Calculated properties

| formula | symmetry | functional | result | experiment |
|---|---|---|---|---|
| NaZnAl | Imma | r²SCAN | ρ 3.34 g/cm³; cohesive energy per atom 2.07 eV/atom; DOS(EF) 0.27 per eV per atom | - |
| K3Mo2O7Br | P63/mmc | r2SCAN+rVV10 | magnetic moment 0.00 μ_B/atom | - |
| NaVO2 | R-3m | r²SCAN | average volume per atom 10.3 Å^3/atom | - |
| Sc3Be4Ge2 | P-3m1 | r²SCAN | formation energy per atom -0.45 eV/atom | - |
| PbB6O4N4 | C2 | r²SCAN | average volume per atom 10.8 Å^3/atom | - |
| Zn3FeSe3S | Pmm2 | HSE | computed Eg (direct) 2.88 eV | - |
| Mg2GeTeBr4 | P3m1 | r2SCAN+rVV10 | average volume per atom 28.1 Å^3/atom | - |
| Na2CrMoS4 | P3m1 | r2SCANh | formation energy per atom -1.19 eV/atom | - |
| LaTiGe | P4/nmm | r2SCAN+rVV10 | computed band gap Eg 0.00 eV | - |
| LiLaO2 | I41/amd | r2SCAN+rVV10 | ρ 4.68 g/cm³; cohesive energy per atom 5.81 eV/atom | - |
| Li6MgMoO6F2 | Fm-3m | r²SCAN | K0 132 GPa | - |
| BaRe2Si2 | I4/mmm | r²SCAN | ρ 9.12 g/cm³; decomposition energy (negative if stable) 195 meV atom⁻¹; DOS(EF) 0.59 per eV per atom | - |
| NaAcVO4 | P4/nmm | r²SCAN | average volume per atom 13.4 Å^3/atom | - |
| KY5Ag4O10 | P-3m1 | GW (G₀W₀@r2SCAN) | computed band gap Eg 4.46 eV | - |
| RbKSrWO5 | C2/m | r²SCAN | ρ 5.29 g/cm³; decomposition energy (negative if stable) 41 meV atom⁻¹; cohesive energy per atom 5.31 eV/atom | - |
| KAg2F7 | C2 | GGA-PBEsol | computed Eg (direct) 1.36 eV | - |
| Hf7O8N4 | P1 | GGA-PBE | formation energy per atom -2.74 eV/atom | - |
| Pb4Mn3AlO4(BO3)4 | P-1 | r2SCAN+U | magnetic moment 0.43 μ_B/atom | - |
| MnTcBr6 | R-3 | r2SCAN+U+rVV10 | average volume per atom 26.3 Å^3/atom | - |
| CsAlTiO4 | F-43m | r²SCAN | ρ 3.25 g/cm³; decomposition energy (negative if stable) 30 meV atom⁻¹; cohesive energy per atom 5.95 eV/atom | - |
| Mo5As4 | I4/m | GGA-PBE | magnetic moment 0.00 μ_B/atom | - |
| Cl2·H2O | P2_1 | r2SCAN+D4 | computed Eg (direct) 3.18 eV | - |
| C3NCl | P2_1/m | r2SCAN+D4 | ρ 1.61 g/cm³; decomposition energy (negative if stable) 760 meV atom⁻¹ | - |
| Na2AgBi | Cmcm | r2SCAN+rVV10 | G-modulus 15.3 GPa; E 38.2 GPa | - |
| FeBr2 | Pnnm | r2SCAN+U+rVV10 | formation energy per atom -0.79 eV/atom | FeBr2 (P-3m1): formation enthalpy = -248.95 kJ/mol (298.15 K) |
| B3O4F | Pca2_1 | r²SCAN | ρ 2.91 g/cm³; decomposition energy (negative if stable) 7 meV atom⁻¹; cohesive energy per atom 6.47 eV/atom | - |
| antiperovskite Eu3SnO | - | r²SCAN | K0 56 GPa | - |
| NaCuMn2F8 | P-1 | r²SCAN | formation energy per atom -2.67 eV/atom | - |
| Mn(SO4)F | C2/c | r²SCAN | ρ 3.27 g/cm³; decomposition energy (negative if stable) -8 meV atom⁻¹; cohesive energy per atom 4.48 eV/atom | - |
| Be2PdS3 | P42/mmc | HSEsol | formation energy per atom -1.00 eV/atom | - |
| Ag2Se | Cmcm | r2SCAN+D4 | formation energy per atom -0.10 eV/atom | Ag2Se (P212121): formation enthalpy = -9 kcal/mol (298 K) |
| monoclinic Ga2O3 | - | HSE | formation energy per atom -1.96 eV/atom | formation enthalpy = -1080 kJ/mol (298 K) |